According to GGA-PBEsol, the (11$\bar{2}$0) surface plane of CoCu$_{5}$Sn$_{6}$ (R$\bar{3}$) (3.5-Å-thick slab) has a work function of 4.35 eV.
According to GGA-PBEsol, neutral $\mathrm{Li_{i}}$ in SrBi$_{2}$HfO$_{6}$ (R3) (cell size N$_{atoms}$ = 30) has a net spin moment of the cell of 1.001 μB and a largest spin moment on one atom of 0.356 μB.
According to GGA-PBEsol, $\mathrm{Sr_{Ce}}$ in CeNi$_{2}$Al$_{3}$ (P6/mmm) (sublattice concentration 1/6) has a density of states within about 0.4 eV of the Fermi level of 1.361 states/eV per atom.
At the GGA-PBEsol level, $\mathrm{Na_{Sr}}$ (site 2 of 2) in pseudowollastonite-type strontium metasilicate (sublattice concentration 1/6) shows a net spin moment of the cell of 1 μB and a largest spin moment on one atom of 0.088 μB.
According to GGA-PBEsol, $\mathrm{Bi_{Sn}}$ in Sr$_{2}$SnO$_{4}$ (distrontium stannate) (Cmce) (sublattice concentration 1/4) has a substitution energy of 2.95 eV.
At the BEEF-vdW level, the (100) surface plane of Au$_{6}$In$_{2}$Sn (C2/m) (8.7-Å-thick slab) (remark: doubtful: it includes the strain energy of another functional's geometry) shows a surface energy of 0.56 J/m².
At the GGA-PBEsol level, RbCdInBr6 (P312) shows a volume of 36.1 Å³ per atom.
At the MS2 level, MoVPtWSe$_{8}$ (P2) (remark: doubtful: it includes the strain energy of another functional's geometry) shows an energy of mixing from MoVPt2Se8 and MoVW2Se8 in the P2 structure of 33.77 meV/atom.
At the r²SCAN+SOC level, the (110) surface plane of Zr$_{6}$N$_{5}$ (C2/m) (13.9-Å-thick slab) shows a work function of 3.36 eV.
At the r²SCAN level, a (100) film of TaWO4 (about 8 Å thick ({001} on the underlying tetragonal axes)) shows a work function of 3.18 eV.
According to GGA-PBEsol, $\mathrm{Ta_{Ba}}$ in trigonal barium silicide (P$\bar{3}$m1) (x_Ta = 5.56%) has a density of states within about 0.4 eV of the Fermi level of 0.406 states/eV per atom.
According to r²SCAN+rVV10, $\mathrm{Pb_{Mg}}$ in MgMnP (P4/nmm) (sublattice concentration 1/8) has a density of states within about 0.4 eV of the Fermi level of 0.453 states/eV per atom, a spin polarisation near the Fermi level of -18.01 %, a net spin moment of the cell of 28.77 μB and a largest spin moment on one atom of 3.630 μB.